Calculated properties

## SnCuO2 in P4mm, two-dimensional crystal, 3L
r²SCAN+D3(BJ) results
remark: doubtful
electronic DOS in a window of about ±0.2 eV centered on the Fermi energy: 0.224 states/eV per atom